DFT results

| formula | space group | functional | result |
|---|---|---|---|
| TiPdPtAu | I-4m2 | SevenNet-0 (machine-learned potential) | G_VRH 44.68 GPa; Hill-averaged Young's modulus 124.4 GPa; elastic stiffness c11 232.8 GPa; elastic stiffness c12 175.6 GPa; elastic stiffness c13 171.9 GPa; elastic stiffness c33 220.1 GPa |
| Zn4CsP2As | P4/mmm | DFT-PBEsol | G_VRH 25.20 GPa; Hill-averaged Young's modulus 63.14 GPa; elastic stiffness c33 59.76 GPa; elastic stiffness c44 22.55 GPa; isotropic Poisson ratio (VRH) 0.253; longitudinal wave speed cL in a polycrystal 3.841 km s⁻¹ |
| AgNi | R-3m | EAM (force field) | G_VRH 37.80 GPa; Hill-averaged Young's modulus 102.3 GPa; elastic stiffness c11 172.6 GPa; elastic stiffness c12 87.38 GPa; elastic stiffness c13 81.35 GPa; elastic stiffness c33 205.7 GPa |
| Sn3Ca2 | Immm | MACE-MPA-0 (machine-learned potential) | G_VRH 18.66 GPa; Hill-averaged Young's modulus 47.66 GPa; isotropic Poisson ratio (VRH) 0.277; longitudinal wave speed cL in a polycrystal 3.524 km s⁻¹; transverse acoustic velocity vT in polycrystalline form 1.958 km s⁻¹; Debye temperature (elastic) 209.5 K |